{"formula": "rock-salt CdS", "sg": "Fm-3m", "case": "Cd 3d5/2 core level", "xc": "DFT-HSE06", "core-electron binding energy (CEBE) measured from the VB top [eV]": 401.51}
{"formula": "AlB6BiO18Sr6", "sg": "#148", "xc": "DFT-r2SCAN", "pressure derivative of the highest mode frequency [cm-1/GPa]": 6.6, "Grüneisen constant of the highest-frequency vibration": 0.43, "lowest mode gamma of vibrations at 50 cm-1 or higher": -0.1, "B0 [GPa]": 87}
{"formula": "CuHfInTe3", "sg": "#63", "xc": "r2SCAN+rVV10", "remark": "has imaginary modes; may be too low, without LO-TO splitting", "ω_max [cm-1]": 185}
{"formula": "Bi4GeTe7", "sg": "#164", "case": "n-type conduction", "xc": "r2SCAN+SOC", "remark": "The undoped crystal's own electrons and holes change the coefficient by 10 μV/K or more up to 10¹⁹ per cm³ at 300 K, up to 10¹⁹ at 600 K and up to 10²⁰ at 900 K, and the second set's often at heavier doping and lower temperature too. Those values, of which some even have their sign reversed, hang on the gap, and on giving electrons and holes the same relaxation time. r2SCAN can close a real gap. HSE06 gives these bands a gap of 0.01 eV", "thermoelectric power at 300 K and a carrier density of 1e+18 cm⁻³ [μV/K]": -40, "thermoelectric power at 300 K and a carrier density of 1e+19 cm⁻³ [μV/K]": -128, "thermoelectric power at 300 K and a carrier density of 1e+20 cm⁻³ [μV/K]": -60}